Calculated properties

Crystal, System, Theory, Remark, Result
SiH3SiH2SiH2 adsorbed on Si-terminated IrSi(011) (axes b < a < c) precovered with 5.1 F per nm², 1.57 nm² cell, r2SCAN+rVV10//rev-vdW-DF2, the same calculation in rev-vdW-DF2 missed its lab check on clean surfaces, formation energy ΔEf with respect to gaseous SiH4 and H2 -1.85 eV
Mo(N(CH3)2)3 adsorbed on the Mo(321) surface carrying 13.2 preadsorbed O atoms per nm², supercell area of 1.67 nm², rev-vdW-DF2, this method missed its lab check on clean surfaces; the layer has a lower arrangement that the search missed, "formation energy taking Mo(s), CH4(g), NH3(g) and H2(g) as the reference states 3.08 eV"
Hf(CH3O)(CH3) on Hf/N-terminated HfN(100), -, rev-vdW-DF2, this method missed its lab check, "formation energy taking Hf(s), CH4(g), H2O(g) and H2(g) as the reference states -0.33 eV"
"SiH3SiHSiH3/iPr-amd-covered CoSi2(111) (Si-terminated, 1.3 iPr-amd/nm²)", "1.49 nm² cell, iPr-amd: N,N'-diisopropylacetamidinate", rev-vdW-DF2, this method missed its lab check on clean surfaces; an adsorbed state may be short-lived, formation energy ΔEf with respect to gaseous SiH4 and H2 -0.76 eV
Si vacancy near the Si3N4/Si(111) interface, "distance to interface 1: 1.7 Å, within Si, site coordination: 4 Si, Fermi level: Si VBM, reference phase: Si", r²SCAN, one site in one model; the defect moves or rebonds away from this site; not checked against measurements, "formation energy, charge state +2 2.93 eV; formation energy, charge state +1 2.76 eV; formation energy, charge state 0 1.90 eV"
V_O defect in the vicinity of the interface between Al2O3 and the In-terminated (001) surface of InP, "5.8 Å into the amorphous Al2O3 from interface 2, the lower cation-terminated (001) face of InP against Al2O3, at a site bonded to 3 Al, Fermi level at the VBM of InP, against O2 molecules", HISS, one site in one model; not checked against measurements, "formation energy, charge state +1 5.34 eV; formation energy, charge state 0 6.77 eV"
Al(acac)(CH3) adsorbed on Al/Cu-terminated θ-CuAl2(101), acac: acetylacetonate, r2SCAN+rVV10//rev-vdW-DF2, the same calculation in rev-vdW-DF2 missed its lab check, "formation energy taking Al(s), CH4(g), H2O(g) and H2(g) as the reference states 3.26 eV"
Ni_ad on the Si-terminated NiSi2(111) slab already bearing 5.2 CH3 adsorbates per nm², supercell area of 1.15 nm², rev-vdW-DF2, this method missed its lab check on clean surfaces, "formation energy relative to the Ni bulk phase -0.42 eV; E_ads − E_ads(clean surface), positive if weaker -0.14 eV"
near-interface Si vacancy at nitrided SiO2 on the polar faces of 4H-SiC, "6.4 Å into the 4H-SiC from interface 2, the C face, (000-1), of 4H-SiC against nitrided SiO2, at a site bonded to 4 C, Fermi level at the VBM of 4H-SiC, against Si", r²SCAN, one site in one model; not checked against measurements, "formation energy, charge state -1 8.56 eV; formation energy, charge state -2 10.52 eV; formation energy, charge state -3 12.88 eV; formation energy, charge state -4 15.67 eV"
SiH3 adsorbed on the Si-terminated Mo3Si(110) surface pre-covered by 7.4 Br nm⁻², supercell area of 1.35 nm², optB88-vdW//rev-vdW-DF2, "the same calculation in rev-vdW-DF2 missed its lab check on clean surfaces; the layer rearranges into a higher form than its reference, and a lower one may exist; an adsorbed state may be short-lived", "formation energy ΔEf with respect to gaseous SiH4 and H2 0.40 eV; E_ads − E_ads(clean surface), positive if weaker 1.38 eV"
CH2C(O)CCHC adsorbed on Ir(100), -, rev-vdW-DF2, this method missed its lab check, E_f [CH4(g)/H2O(g)/H2(g) reference] 4.74 eV
CH2 adsorbed on Ru(0001) precovered with 11.8 F per nm², 1.02 nm² cell, rev-vdW-DF2, this method missed its lab check on clean surfaces, "formation energy ΔEf with respect to gaseous CH4 and H2 1.27 eV; E_ads − E_ads(clean surface), positive if weaker 0.86 eV"
NH adsorbed on Rh(211) precovered with 9.4 NH per nm², 1.07 nm² cell, r2SCAN+rVV10//rev-vdW-DF2, the same calculation in rev-vdW-DF2 missed its lab check on clean surfaces; the slab's lower magnetic state isn't used, "formation energy ΔEf with respect to gaseous NH3 and H2 1.10 eV; E_ads − E_ads(clean surface), positive if weaker 1.36 eV"
interstitial H near the interface of nitrided SiO2 on Si(110), "depth 9.4 Å into Si measured from interface 1, 2 Si neighbours bonded at charge +1, 1 Si at charge -1, Fermi energy at the Si VBM, H2-molecule reference", r²SCAN, one site in one model; not checked against measurements, "formation energy, charge state +1 1.01 eV; formation energy, charge state 0 1.62 eV"
SiH3SiH2 adsorbed on Ru/Si-terminated CsCl-type RuSi(110) precovered with 2.1 tmm per nm², "0.97 nm² cell, tmm: trimethylenemethane", RPBE//rev-vdW-DF2, the same calculation in rev-vdW-DF2 missed its lab check on clean surfaces; a bond is so stretched that an adsorbate may be little more than its pieces, formation energy ΔEf with respect to gaseous SiH4 and H2 -1.21 eV
near-interfacial H_i defect in an a-Al2O3/a-SiO2 stack, "d = 3.0 Å from interface 1 into a-Al2O3, bonding: 1 O (q = +1), 2 Al (q = -1), EF = VBM of a-Al2O3, reference: molecular H2", HSE, "one site in one model; includes a wider rearrangement of the stack; the H stays a proton, with its electrons on the stack's own atoms; not checked against measurements", "formation energy, charge state 0 1.58 eV"
substitutional Ga on the As site near the interface of Al2O3 on cation-terminated In0.5Ga0.5As(001), "0.7 Å into the In0.5Ga0.5As from interface 2, the lower cation-terminated (001) face of In0.5Ga0.5As against Al2O3, at a site bonded to 2 Ga + 2 In, Fermi level at the VBM of In0.5Ga0.5As, against α-Ga and grey As", HSE, one site in one model; includes a wider rearrangement of the stack; the defect moves or rebonds away from this site; not converged with the cell's size; a hybrid's energy for a metal is a doubtful reference; not checked against measurements, "formation energy, charge state +2 0.30 eV; formation energy, charge state +1 0.94 eV"
"SiH2Cl adsorbed on the CH3CH(CH3)O-precovered, Si-terminated C54-TiSi2(111) surface (4.4 CH3CH(CH3)O/nm²)", supercell area of 1.36 nm², rev-vdW-DF2, "this method missed its lab check on clean surfaces; the surface itself rearranges; the layer rearranges into a higher form than its reference, and a lower one may exist; the layer has a lower arrangement that the search missed; the search may have missed a lower arrangement of the layer", "E_f [SiH4(g)/HCl(g)/H2(g) reference] -0.36 eV; E_ads − E_ads(clean surface), positive if weaker 0.98 eV"
AlH(CH3) adsorbed on Al-terminated RuAl(100) precovered with 2.5 (EtCp) per nm², 1.61 nm² cell, rev-vdW-DF2, "this method missed its lab check on clean surfaces; the layer rearranges into a higher form than its reference, and a lower one may exist; the search may have missed a lower arrangement of the layer", ΔEf vs. Al(s) and CH4(g) 0.36 eV
an interstitial O2 molecule in amorphous In-Zn oxide (In:Zn = 2:1), "at a site beside a void where it rests at charge 0 as a triplet O2 molecule, with O bonded to Zn at 2.45 Å, and O bonded to In at 2.59 Å, Fermi level at the conduction band minimum, against O2 gas", HSE06 (relaxed in HSE06), "a learned potential made the glass; not checked against measurements, and a related check on crystals missed; without dispersion; one site in one model", formation energy of the defect in the -2 charge state 1.11 eV
C on Si's site near the interface of pseudomorphic Si0.75Ge0.25 on Si(001), "2.1 Å into the Si0.75Ge0.25 from interface 1, at a site bonded to 4 Si, Fermi level at the VBM of Si0.75Ge0.25, against graphite and Si", HISS, one site in one model; not checked against measurements, "formation energy, charge state 0 1.82 eV"
SiH3SiH2 adsorbed on Co/Si-terminated CoSi(100) precovered with 1.3 iPr-amd per nm², "1.56 nm² cell, iPr-amd: N,N'-diisopropylacetamidinate", rev-vdW-DF2, this method missed its lab check on clean surfaces, formation energy ΔEf with respect to gaseous SiH4 and H2 -2.54 eV
N_O in amorphous In-Ga-Zn-O (In:Ga:Zn = 1:4:1), "at an O site with original Ga–O bond lengths of 1.85, 1.91 and 2.01 Å, EF at the CBM, referenced to ½N2 and ½O2", HSE, "a learned potential made the glass; not checked against measurements, and a related check on crystals missed; one site in one model; includes a lasting rearrangement of the glass", formation energy of the defect in the -1 charge state 3.20 eV
near-interfacial O_i defect in an a-La2O3/a-SiO2 stack, "2.7 Å into the amorphous La2O3 from interface 1, bonded to 2 La + 1 O at charge 0, bonded to 3 La + 1 Si at charge -2, Fermi level at the VBM of amorphous La2O3, against O2 molecules", r²SCAN, one site in one model; not checked against measurements, "formation energy, charge state 0 -0.20 eV; formation energy, charge state -1 0.84 eV"
Zr(C2H5)Br3 on aluminum-terminated D0₂₃-structured ZrAl3(110), -, optB88-vdW//rev-vdW-DF2, the same calculation in rev-vdW-DF2 missed its lab check, "formation energy taking Zr(s), HBr(g), CH4(g) and H2(g) as the reference states -5.47 eV"
O vacancy near the interface of HfO2/SiO2 on Si(001) (model 2), "3.7 Å into the amorphous HfO2 from interface 3, the second interface of SiO2 with HfO2, at a site bonded to 3 Hf, Fermi level at the VBM of Si, against O2 molecules", HSE, one site in one model; not checked against measurements, "formation energy, charge state +1 4.89 eV; formation energy, charge state 0 6.01 eV"
N substituting for O near the a-Al2O3/a-InGa3Zn2O8 interface, "1.2 Å into the amorphous Al2O3 from interface 1, at a site bonded to 2 Al + 1 Ga, Fermi level at the VBM of amorphous InGa3Zn2O8, against N2 molecules and O2 molecules", r²SCAN, one site in one model; not converged with the cell's size; not checked against measurements, "formation energy, charge state +1 4.04 eV"
near-interfacial O_i defect in an a-HfO2/a-InGaZnO4 stack, "1.6 Å into the amorphous InGaZnO4 from interface 1, bonded to 1 In + 1 O + 1 Zn at charge 0, bonded to 1 Hf + 1 In + 1 Zn at charge -2, Fermi level at the VBM of amorphous InGaZnO4, against O2 molecules", HSE, one site in one model; includes a wider rearrangement of the stack; not converged with the cell's size; not checked against measurements, "formation energy, charge state -2 4.47 eV"
Al vacancy close to the SiO2/Al0.25Ga0.75N interface for the two polar orientations of Al0.25Ga0.75N, "0.6 Å into the Al0.25Ga0.75N from interface 1, the metal face, (0001), of Al0.25Ga0.75N against SiO2, at a site bonded to 3 N + 1 O, Fermi level at the VBM of Al0.25Ga0.75N, against fcc Al", HISS, one site in one model; a hybrid's energy for a metal is a doubtful reference; not checked against measurements, "formation energy, charge state -1 9.67 eV; formation energy, charge state -2 12.23 eV; formation energy, charge state -3 15.62 eV"
CH2C(O)CCHCHC adsorbed on the Pt(111) surface, -, r2SCAN+rVV10//rev-vdW-DF2, the same calculation in rev-vdW-DF2 missed its lab check, E_f [CH4(g)/H2O(g)/H2(g) reference] 7.29 eV
Si-terminated HfSi(210) (lattice constants b < c < a) with adsorbed OH, -, RPBE//rev-vdW-DF2, the same calculation in rev-vdW-DF2 missed its lab check, formation energy ΔEf with respect to gaseous H2O and H2 -0.97 eV
Si vacancy near the Si2N2O/Si(001) interface, "distance to interface 1: 3.5 Å, within Si, site coordination: 4 Si, Fermi level: Si VBM, reference phase: Si", r²SCAN, one site in one model; a nearby site is lower; a lower state of another sort isn't counted; a broken-symmetry spin state; not checked against measurements, "formation energy, charge state +2 4.49 eV; formation energy, charge state -1 4.56 eV"